Computed values

| compound | space group | system | theory | remark | result | lab value |
|---|---|---|---|---|---|---|
| InGa3N4 | P-43m | - | GFN1-xTB (tight binding) | - | V/N 13.8 Å³/atom | - |
| sellaite (MgF<sub>2</sub>) | - | (100) surface plane, 11.6 Å thick | HSE06@PBE | - | valence band maximum below the vacuum level 11.36 eV | - |
| PbCdSSe | P63mc | (10-10) surface, 10.7 Å film | HSE06@PBE | - | valence band maximum below the vacuum level 5.75 eV | - |
| GaAl<sub>3</sub>As<sub>3</sub>Sb | Cm | (010) surface plane, 8.1 Å thick | PBE+D3(BJ) | doubtful: it includes the strain energy of another functional's geometry | surface energy 0.84 J m⁻² | - |
| KRb3Cd4Cl12 | Im-3m | - | RPBE | doubtful: it includes the strain energy of another functional's geometry | E<sub>f</sub> -1.39 eV atom⁻¹ | - |
| HfTi<sub>3</sub>Si<sub>8</sub> | C222 | - | PBE | - | electronic DOS in a window of about ±0.4 eV centered on the Fermi energy 0.332 states/eV per atom | - |
| SnGe | Pmma | (001) surface plane, hydrogen-terminated film, 18.8 Å thick | r²SCAN | - | vacuum work function 4.62 eV | - |
| w-AlN | - | (10-10) surface plane, 8.1 Å thick | LDA | - | electron affinity χ 3.36 eV | AlN (P63mc): electron affinity 1.9 eV |
| PtSeTe | P-3m1 | - | r²SCAN | doubtful: it includes the strain energy of another functional's geometry | E<sub>f</sub> -0.39 eV atom⁻¹ | - |
| NiSnSb<sub>2</sub> | R3m | (11-20) surface plane, 6.3 Å thick | PBE | - | electronic DOS in a window of about ±0.2 eV centered on the Fermi energy 0.835 states/eV per atom | - |
| CoNiAsSb | P3m1 | (11-20) surface plane, 5.6 Å thick | PBEsol | - | electronic DOS in a window of about ±0.2 eV centered on the Fermi energy 0.625 states/eV per atom | - |
| Cd<sub>2</sub>NF | R-3m | - | PET-OMat-S (machine-learned potential) | - | V/N 15.3 Å³/atom | - |
| InGaSe<sub>2</sub> | P3m1 | freestanding sheet, 3 monolayers | r2SCAN+D3(BJ) | doubtful | electron affinity χ 4.18 eV | - |
| cubic CdTe | - | - | PBE | - | E<sub>f</sub> -0.46 eV atom⁻¹ | formation enthalpy -0.5312 eV/atom (ZnS type, 298 K) |
| Mg3SbAs | C2/m | - | PET-MAD-S 1.6 (machine-learned potential) | - | bulk elastic modulus 48 GPa | - |
| FeNiB<sub>2</sub> | Amm2 | (010) surface plane, 4.3 Å thick | PBEsol | - | magnetic moment 0.34 μB per atom | - |
| Heusler Ni<sub>2</sub>MnSn | - | (110) surface plane, 4.3 Å thick | PBE | - | surface energy 1.22 J m⁻² | - |
| Ta | - | film, in (111) orientation,, thickness ~10 Å, Fe replacing the outermost Ta atoms | r²SCAN | doubtful | vacuum work function 4.12 eV | - |
| HfZrC<sub>2</sub> | R-3m | point defect Zr<sub>Hf</sub><sup>0</sup>, biaxial ε<sub>∥</sub> = +1% in (0001) ({111} in cubic indices), 32 atoms/cell, μ<sub>i</sub> from the pure elements | r²SCAN | - | formation energy E<sub>f</sub> 0.13 eV | - |
| ZrTiN<sub>2</sub> | P4/mmm | (110) surface plane, 11.1 Å thick | PBE | - | electronic DOS in a window of about ±0.2 eV centered on the Fermi energy 0.425 states/eV per atom | - |
| Ga<sub>3</sub>P<sub>2</sub>Sb | Imm2 | - | RPBE | - | E<sub>f</sub> -0.30 eV atom⁻¹ | - |
| Pb2SeSO6 | No. 6 | - | PBEsol | - | v<sub>t</sub> (polycrystal) 1.709 km/s; θ<sub>D</sub> from the mean sound velocity 231.5 K; formation energy referenced to the P21/m phases of PbSO<sub>3</sub> and PbSeO<sub>3</sub> -0.102 meV/atom | - |
| antifluorite Ir<sub>2</sub>P | - | - | PBE | - | electronic DOS in a window of about ±0.2 eV centered on the Fermi energy 0.306 states/eV per atom; Fermi velocity averaged over the Fermi surface 9.748 10⁵ m/s | - |
| SnPtS<sub>2</sub>Se<sub>2</sub> | Pm | - | r2SCAN+rVV10 | - | E<sub>f</sub> -0.50 eV atom⁻¹ | - |
| Ga3AlAs2P2 | Cm | (010) surface, 7.9 Å film | PBEsol | - | surface energy 0.80 J m⁻² | - |
| Ba3SiO5 | I4/mcm | Ti substituting for Si, 1 in 4 | PBEsol | - | lattice constant a 7.222 Å; lattice parameter c 11.37 Å; mean distance between the dopant and its 4 nearest neighbours 1.801 Å; per-atom volume change ΔV/V<sub>0</sub> 1.384 % | - |
| CoNiCu | I4mm | (100) surface, 6.2 Å film | PBEsol | - | mean nearest-neighbor separation 2.379 Å; z<sub>max</sub> − z<sub>min</sub> of the slab's atomic positions 4.897 Å; smallest interatomic separation 2.322 Å | - |
| WGeSi | I4mm | (110) surface plane, 9.3 Å thick | PBE | - | vacuum work function 4.37 eV | - |
| Sc<sub>3</sub>Y<sub>2</sub>N<sub>5</sub> | I4/mmm | (110) surface plane, 7.1 Å thick | PBE | - | valence band maximum below the vacuum level 3.22 eV | - |
| SnSi<sub>3</sub> | P3m1 | - | MACE-MPA-0 (machine-learned potential) | - | V/N 24.0 Å³/atom | - |
| Ag<sub>3</sub>Ir | Pm-3m | - | r²SCAN | doubtful: it includes the strain energy of another functional's geometry | mixing enthalpy (reference states: Ir and Ag, both in space group Fm-3m) 419.5 meV/atom | - |
| Co<sub>3</sub>Cu<sub>3</sub>Al<sub>2</sub> | R-3m | - | PBEsol | - | E<sub>f</sub> -0.12 eV atom⁻¹ | - |